Calculated properties

Q: What does PBE give for substitutional Br on the Se site in cubic palladium diselenide (1 in every 16 substituted) (remark: doubtful: it includes the strain energy of another functional's geometry)?
A: The substitution energy is 0.28 eV.

Q: What does PBEsol+D3(BJ) give for the (11-20) facet of magnesium metasilicate (MgSiO3) (R3c, No. 161) (4.8 Å thick film)?
A: The ionization potential is 6.23 eV.

Q: What does PBEsol give for Al4P3As (Cm)?
A: The cell parameter a is 12.96 Å, the length of lattice vector b is 3.909 Å, the cell length c is 6.768 Å, the crystal density is 2.712 g cm⁻³, the mean nearest-neighbour (NN) spacing is 2.379 Å and the conventional-cell β is 100.0 °.

Q: What does PBEsol give for neutral antisite Pb on the Se sublattice in MgPb3Se2Te2 (R-3m, No. 166) (32-atom host supercell)?
A: The calculated occupied-unoccupied gap is 0.000 eV.

Q: What does PBE give for a neutral Re vacancy in Li2IrReO6 (R-3) (40-atom cell) (remark: doubtful)?
A: The net spin magnetisation per cell is 5.002 μ_B and the largest single-site spin moment (m_max) is 0.738 μ_B.

Task: estimate the PBEsol result for tantalum diantimonide (TaSb2) (C2/m, No. 12).
Answer: heat of formation -0.20 eV atom⁻¹

Task: estimate the r2SCAN result for GeSiSn (P3m1, No. 156).
Answer: cell parameter a 4.165 Å and cell length c 10.25 Å

Task: estimate the PBEsol result for the (11-20) facet of yttrium monoaluminate (YAlO3) (R-3c, No. 167) (10.6 Å thick film).
Answer: ionization potential 6.44 eV